DFT results

According to GGA-PBEsol, Hf₂Zr₂N₃ (Cm) has an a-axis length of 5.515 angstrom, a lattice constant b of 3.184 angstrom and a c-axis length of 21.20 angstrom.
According to HSE, Sr2PtZn7 (P-4m2) has a density of states within about 0.4 eV of the Fermi energy of 0.396 states/eV per atom.
At the r²SCAN level, Sb substituting for Sn in SnSi6C (P3m1) (1 in 4) shows an a-axis length of 3.791 angstrom, a c-axis length of 12.53 angstrom, a d_avg (doped site to nearest atom) of 2.199 angstrom and a ΔV/V (per-atom volumes) of 1.497 %.
According to r2SCAN0, the Cd_In defect (next to 4 As) in In₃Ga₄P₃As₄ (R3m) (1 out of 9) (remark: doubtful) has a total magnetization of the cell of 0.000 μ_B and a highest spin moment of any atom of 0.000 μ_B.